compound, space group, system, theory, remark, result
orthorhombic CdSnAsBi, I2₁2₁2₁, -, PET-MAD-S 1.6 (machine-learned potential), -, elastic Debye temperature 169.0 K
trigonal Bi₂O₂S, P-3m1, -, GGA-PBEsol, -, formation energy -1.0 eV/atom
Mo3S3Se2Te, Cm, -, HSEsol, -, theoretical band gap 1.3 eV
RuAl3, Pm-3n, -, GGA-PBEsol, -, resistivity at 300 K 15 μΩ cm
rhombohedral Sn₂AsS, R-3m, -, PET-OMat-S (machine-learned potential), -, lowest optical phonon at the zone centre (negative if imaginary) 36.53 cm⁻¹
rhombohedral NbMo₄, R-3m, -, RPA@r2SCAN, -, formation energy -0.1 eV/atom
rhombohedral BaSrInRh₃O₈, R3m, -, r²SCAN, -, formation energy -1.6 eV/atom
Heusler HfPd₂Sn, Fm-3m, -, BEEF-vdW, -, density of states within about 0.2 eV of the Fermi level 0.413 states/eV per atom; mean Fermi velocity 5.106 10⁵ m/s; elastic constant C11 139.3 GPa; elastic constant C12 141.9 GPa; elastic constant C44 65.17 GPa
orthorhombic BaCa₃O₄, Cmmm, -, rev-vdW-DF2, -, theoretical smallest direct gap 2.808 eV
TaNbPdNi, P4mm, -, GGA-PBEsol, -, "resistivity times mean free path, ρλ (mean over directions) 11.65 10⁻¹⁶ Ω m²; resistivity times mean free path, ρλ (in the basal plane) 10.30 10⁻¹⁶ Ω m²; resistivity times mean free path, ρλ (along c) 15.81 10⁻¹⁶ Ω m²; Poisson's ratio (Hill average) 0.370"
Cd2PbS2Se, P1, -, PET-OMAD-S (machine-learned potential), -, shear modulus (Hill average) 19.50 GPa; Young's modulus (Hill average) 48.36 GPa; Poisson's ratio (Hill average) 0.240; longitudinal speed of sound in a polycrystal 2.899 km/s; transverse speed of sound in a polycrystal 1.695 km/s; elastic Debye temperature 195.5 K
Ca2SeF2, I4/mmm, -, GGA-PBEsol, doubtful: it relaxed to a cell whose proportions differ from the given one's by over 8%, volume 17 Å³/atom
TiPtSi, F-43m, at 6 GPa, r²SCAN, -, lowest optical phonon at the zone centre (negative if imaginary) 272.4 cm⁻¹; mean lattice thermal conductivity at 300 K 36.78 W/(m K); mean lattice thermal conductivity at 300 K with a single isotope of each element 38.63 W/(m K)
tetragonal Sr₂CaSbBr₂Cl, P4/mmm, -, HSE, -, formation energy -2.0 eV/atom
monoclinic SrCa₅Te₆, C2/m, -, GGA-PBEsol, -, theoretical band gap 1.4 eV
rhombohedral Zr₃Mo₃N₄, R32, -, r²SCAN, -, lattice constant a 5.298 Å; lattice constant c 15.69 Å; density 8.065 g/cm³; mean distance to the nearest neighbour 2.143 Å
Ti2In2N, R-3m, -, r²SCAN, -, density of states within about 0.2 eV of the Fermi level 0.537 states/eV per atom
orthorhombic TaWNb, Amm2, -, GGA-PBEsol, without LO-TO splitting, highest zone-center phonon 232 cm-1
Ba5Bi2OTe, P4/mmm, -, SCAN0, -, theoretical band gap 1.7 eV
rhombohedral Sr₂SCl₂, R-3m, -, rev-vdW-DF2, -, hole mass (harmonic mean over directions) 1.187 m_e; shear modulus (Hill average) 11.54 GPa; Young's modulus (Hill average) 29.27 GPa; elastic constant C11 57.72 GPa; elastic constant C12 16.06 GPa
tetragonal CaZnBi, I4/mmm, -, r²SCAN, -, volume 26 Å³/atom
CaInAlS4, Cmcm, -, r²SCAN, -, formation energy -1.4 eV/atom
trigonal HgMg₃SeTe₃, P3m1, -, GGA-PBEsol, without LO-TO splitting, highest zone-center phonon 294 cm-1
tetragonal SrZn₂AlGe, I4mm, -, r²SCAN, -, "resistivity times mean free path, ρλ (along c) 35.41 10⁻¹⁶ Ω m²"